Simulation summary

Q: What does PBEsol give for PtCoNi2Al4 [Amm2]?
A: The DOS within ~0.2 eV of EF is 0.466 states/eV per atom, the spin polarization near the Fermi level is -4.43 % and the maximum atom-resolved spin moment is 0.387 μ_B.

Task: estimate the HSE06 result for Y4Rh2Co2BC [I4/mmm] (-1.5% uniaxial strain along [001], other dimensions held).
Answer: DOS within ~0.2 eV of EF 0.300 states/eV per atom, spin polarization near the Fermi level 0.12 % and maximum atom-resolved spin moment 1.438 μ_B

Task: estimate the PBEsol result for B1 YS.
Answer: DOS within ~0.2 eV of EF 0.433 states/eV per atom and average Fermi velocity 9.160 10⁵ m/s

Task: estimate the PBEsol result for LaPt2SbAs [P4/nmm].
Answer: DOS within ~0.2 eV of EF 0.300 states/eV per atom

Task: estimate the r2SCAN result for VRh [Cmmm].
Answer: DOS within ~0.2 eV of EF 0.599 states/eV per atom and average Fermi velocity 3.099 10⁵ m/s

Task: estimate the HSE06 result for Ta4VMn5 [P4/mmm] (+2% isotropic strain within the (001) plane).
Answer: DOS within ~0.2 eV of EF 0.190 states/eV per atom, strain energy Es 19.54 meV per atom and mean in-plane normal stress in the tension-positive convention 10.97 GPa

Q: What does PBEsol give for BaCuGa3 [I4mm] (+2.4% biaxial strain in the (001) plane, other dimensions held)?
A: The DOS within ~0.2 eV of EF is 0.438 states/eV per atom, the strain energy Es is 9.408 meV per atom and the mean in-plane normal stress in the tension-positive convention is 2.871 GPa.

Q: What does PBEsol give for Zr3B4 [Immm]?
A: The DOS within ~0.2 eV of EF is 0.472 states/eV per atom.